First-principles data

Within r2SCAN+rVV10, the sodium zinc vanadium oxide Na2ZnV2O7 (space group P-421m, #113) is found to have a crystal density of 3.20 g/cm³, a ΔE vs. competing phases of 19 meV per atom and a cohesive energy of 5.17 eV per atom.

Within r2SCAN+rVV10, intermetallic MnCuGa (space group P63/mmc, #194) is found to have an E_f of -0.20 eV per atom.

the zirconium vanadium nitride Zr3V3N (space group Fd-3m, #227) was studied in r²SCAN, where its E_f equals -0.58 eV per atom.

Within r²SCAN, Sc4AsS4 (space group I4/m) is found to have a crystal density of 3.49 g/cm³, a ΔE vs. competing phases of 73 meV per atom, a cohesive energy of 5.43 eV per atom and a DOS(E_F) of 0.28 per eV per atom.

the gold scandium sulfide AuScS2 (space group R-3m, #166) was studied in r²SCAN, where its r2SCAN high-frequency relative permittivity equals 7.16.

The (021) face of scandium titanium nitride ScTi2N (space group Cmmm, #65) was studied in r²SCAN, where its surface formation energy equals 1.93 J/m^2.

Within r²SCAN, the scandium cobalt silicide Sc3CoSi2 (space group Pnma, #62) is found to have an E_f of -0.70 eV per atom.

Within r²SCAN, intermetallic Dy2Rh3In (space group P-3m1, #164) is found to have a modulus of rigidity of 47 GPa and an elastic modulus of 127 GPa.